First-principles data

| Crystal | Symmetry | Case | Functional | Result |
|---|---|---|---|---|
| NaCa4As3 | P1, no. 1 | gap: HSE06, wavelength: 589, thickness: 500 | r2SCAN with independent particles and HSE06's gap | difference in optical absorption threshold between polarizations 0.75 eV; absorption coefficient at 589 nm 2.01 per μm; theoretical maximum solar cell efficiency for a film 500 nm thick 28.5 %; high-frequency dielectric constant ε∞ in the independent-particle approximation 7.49 |
| LiBeN | P21/c | gap: HSE06, wavelength: 589, thickness: 500 | r2SCAN+rVV10 with independent particles and HSE06's gap | difference in optical absorption threshold between polarizations 0.79 eV; absorption coefficient at 589 nm 0.00 per μm; high-frequency dielectric constant ε∞ in the independent-particle approximation 3.96; reciprocal dispersive power 28.8 |
| RbLaO2 | R-3m, no. 166 | gap: HSE06, wavelength: 589, thickness: 500 | r2SCAN with independent particles and HSE06's gap | difference in optical absorption threshold between polarizations 0.20 eV; absorption coefficient at 589 nm 0.00 per μm; high-frequency dielectric constant ε∞ in the independent-particle approximation 3.42; reciprocal dispersive power 36.4 |
| RbLi2P | Pmmn, no. 59 | gap: HSE06, wavelength: 589, thickness: 500 | r2SCAN with independent particles and HSE06's gap | difference in optical absorption threshold between polarizations 0.35 eV; absorption coefficient at 589 nm 1.03 per μm; theoretical maximum solar cell efficiency for a film 500 nm thick 17.7 %; high-frequency dielectric constant ε∞ in the independent-particle approximation 5.24 |
| Sr3SnSe4 | R3m, no. 160 | gap: HSE06, wavelength: 589, thickness: 500 | r2SCAN+rVV10 with independent particles and HSE06's gap | difference in optical absorption threshold between polarizations 0.15 eV; absorption coefficient at 589 nm 11.56 per μm; theoretical maximum solar cell efficiency for a film 500 nm thick 29.7 %; high-frequency dielectric constant ε∞ in the independent-particle approximation 7.28 |
| magnesium pyrosulfate (MgS2O7) | P21, no. 4 | gap: G0W0, wavelength: 589, thickness: 500 | r2SCAN with independent particles and G0W0's gap | difference in optical absorption threshold between polarizations 0.18 eV; absorption coefficient at 589 nm 0.00 per μm; high-frequency dielectric constant ε∞ in the independent-particle approximation 2.20; reciprocal dispersive power 115.6 |
| ordered Li2Zr0.5Ti0.5O3 | C2, no. 5 | gap: G0W0, wavelength: 589, thickness: 500 | r2SCAN with independent particles and G0W0's gap | difference in optical absorption threshold between polarizations 0.07 eV; absorption coefficient at 589 nm 0.00 per μm; high-frequency dielectric constant ε∞ in the independent-particle approximation 3.86; reciprocal dispersive power 37.2 |